Calculated properties

At the DFT-PBEsol level, Ta4Au (I4/m, no. 87) (biaxially strained by +2% in the (110) plane, cell otherwise fixed) shows a density of states within about 0.2 eV of the Fermi level of 0.890 states/eV per atom, an energy relative to the unstrained cell of 19.41 meV/atom and a mean in-plane stress, positive in tension of 8.409 GPa. According to DFT-r2SCAN, rhombohedral BiAlO3 (R3c) (+0.8% biaxial strain in the (11-20) plane) has a lowest optical phonon at the zone centre (negative if imaginary) of 71.02 cm⁻¹, a mean electronic relative permittivity of 5.359 and a long-wavelength refractive index (mean over directions) of 2.315. At the DFT-PBEsol level, MgSb2O6 (magnesium antimonate) (P-31m, no. 162) shows an electron effective mass of 0.30 electron masses. According to DFT-r2SCAN, Hf2NbSe6 (R-3, no. 148) (remark: doubtful: it includes the strain energy of another functional's geometry) has a formation energy of -1.31 eV per atom. According to DFT-PBEsol, Al4PN2Sb (Pm) has a bulk modulus of 107 GPa. According to DFT-PBEsol, WRuIrRh (Pmmm) has a lowest optical phonon at the zone centre (negative if imaginary) of 90.42 cm⁻¹, an electron-phonon coupling constant λ of 0.293 and an electrons' mean free path at 300 K of 12.38 nm. At the CHGNet 0.3.0+D3(BJ) (machine-learned potential) level, Ca2CdSO6 (R-3, no. 148) shows a bulk modulus of 163 GPa. At the PET-OMat-S (machine-learned potential) level, Cs2Pb2I2Cl3Br (Amm2) (+3.6% shear strain between [100] and [001]) shows a lowest optical phonon at the zone centre (negative if imaginary) of 19.68 cm⁻¹. According to MS1, Cd2PbS2Te (P3m1, no. 156) has a hole mass (harmonic mean over directions) of 0.327 m_e. According to DFT-r2SCAN, BaSr5Si2O10 (Fmm2) (remark: doubtful) has a hole mass (harmonic mean over directions) of 1.289 m_e. According to PBEsol+SOC, Cu6ZnGa (P-6m2, no. 187) has a density of states within about 0.2 eV of the Fermi level of 0.288 states/eV per atom. According to DFT-PBEsol, TlInCl3 (R3, no. 146) (remark: without LO-TO splitting) has a highest zone-center phonon of 247 cm⁻¹.